Computed values

We ran DFT-PBEsol on AgCo2Cu(010) surface (Cm) (6.5 Å slab) and found that its mean distance to the nearest neighbour is 2.395 Å, its distance between the film's outermost nuclei is 5.498 Å and its shortest distance between two atoms is 2.272 Å.

When a sheet of MnSbSe3 is calculated with DFT-PBE (remark: not the ground state), the mean distance to the nearest neighbour is 2.566 Å, the height between the outermost atoms is 2.962 Å, the lattice constant a is 6.732 Å and the mean distance from Sb to its 4 nearest neighbours is 2.818 Å.

We ran DFT-PBEsol on C5Ge5Si2 (Pm) and found that its density of states within about 0.4 eV of the Fermi level is 0.090 states/eV per atom.

We ran DFT-r2SCAN on a Ge_{Sc} center in Al2O6ScY (R3) (site fraction 1/4) and found that its net spin moment of the cell is 1 μB and its largest spin moment on one atom is 0.155 μB.

We ran MACE-MPA-0 (machine-learned potential) on a neutral Ge_{Si} center (site 1 of 2) in ordered Ge0.25Si0.75O2 (C2) (24-site supercell, all Δμ = 0 relative to the elemental phases) and found that its formation energy is 3.60 eV.

We ran DFT-r2SCAN on an As_{Se} center (site 2 of 2) in elemental selenium (Se) (C2) (+2% (11-20) epitaxial strain, dopant fraction 1/24) (remark: doubtful: it includes the strain energy of another functional's geometry) and found that its substitution energy is 0.29 eV.

We ran WC on ordered W0.75Mo0.25(010) surface (Cmmm) (4.5 Å slab) (remark: doubtful: it includes the strain energy of another functional's geometry) and found that its surface energy is 3.36 J/m².

When an In_{Al} center in cobalt monoaluminide (CoAl) (P63/mmc) (x_In = 25%) is calculated with DFT-PBEsol, the lattice constant a is 2.764 Å, the lattice constant c is 7.760 Å, the mean distance from the doped site to its 12 nearest neighbours is 2.719 Å and the change in volume per atom is 7.788 %.

We ran MACE-MPA-0 (machine-learned potential) on P substituting for Se in WMoSeTe3 (P3m1) (1 in 4) (remark: doubtful: it includes the strain energy of another functional's geometry) and found that its substitution energy is 0.83 eV.

When a film with its surfaces parallel to the (110) planes of InMg (approx. thickness: 9 Å, orientation: {100} (parent cubic basis), substitution: Cd for outermost In) is calculated with DFT-PBE, the density of states within about 0.2 eV of the Fermi level is 0.491 states/eV per atom.

We ran DFT-PBEsol on Al2Cd(100) surface (Immm) (4.3 Å slab) (remark: doubtful) and found that its density of states within about 0.2 eV of the Fermi level is 0.531 states/eV per atom.

We ran DFT-r2SCAN on a neutral In vacancy (next to 3 As and 1 P) in In2GaP2As (P3m1) (24-atom cell) and found that its mean outward shift of the defect site's first shell of neighbours is -0.291 Å and its largest shift of a host atom is 0.353 Å.

When a neutral Al_{i} center in ordered Ga0.2Al0.8As (Imm2) (30-site supercell, all Δμ = 0 relative to the elemental phases) is calculated with LAK (remark: doubtful: it includes the strain energy of another functional's geometry), the formation energy is 4.72 eV.

We ran MACE-MPA-0 (machine-learned potential) on a neutral V_{Se} center (site 2 of 5) in ordered GaSe0.625S0.375 (Cm) (32-site supercell, all Δμ = 0 relative to the elemental phases) (remark: doubtful: it includes the strain energy of another functional's geometry) and found that its formation energy is 2.37 eV.

When AlGa2In3Se6 (Cm) is calculated with PBE+D3(BJ), the formation energy is -0.49 eV per atom.

We ran DFT-r2SCAN on ordered Zr0.5Ti0.5Ge(010) surface (Amm2) (7.7 Å slab) and found that its work function is 3.74 eV.

When a Ge_{As} center (site 2 of 4) in Al4As4GaP (R3m) (site fraction 1/16) is calculated with DFT-PBE (remark: doubtful: the moment doesn't fit the electron count, so bands are partly filled on this k-mesh), the net spin moment of the cell is 0.556 μB and the largest spin moment on one atom is 0.073 μB.

We ran DFT-PBEsol on HfN3Zr2(001) surface (Immm) (9.6 Å slab) and found that its mean distance to the nearest neighbour is 2.190 Å, its distance between the film's outermost nuclei is 7.821 Å and its shortest distance between two atoms is 2.147 Å.

We ran optB88-vdW on GeMoSi(110) surface (I4mm) (11.6 Å slab) and found that its density of states within about 0.2 eV of the Fermi level is 0.556 states/eV per atom.

When the (110) surface of IrCuAl2 (Cmme) (10.8 Å film) is calculated with DFT-PBE, the surface energy is 1.57 J/m².

We ran DFT-PBE on the (100) surface of TaWSi4 (C2/m) (12.0 Å film) and found that its mean distance to the nearest neighbour is 2.593 Å, its distance between the film's outermost nuclei is 10.47 Å and its shortest distance between two atoms is 2.548 Å.

When C7Ta4Zr3 (C2/m) is calculated with DFT-PBEsol, the density of states within about 0.4 eV of the Fermi level is 0.283 states/eV per atom.

When a Co_{Cu} center in copper (Cu) (Fm-3m) (site fraction 1/27) is calculated with DFT-PBEsol, the lattice constant a is 3.567 Å, the mean distance from the doped site to its 12 nearest neighbours is 2.510 Å and the change in volume per atom is -0.326 %.

When Pb8SSe3Te4 (R-3m) is calculated with DFT-PBEsol, the mean electron effective mass is 0.13 electron masses.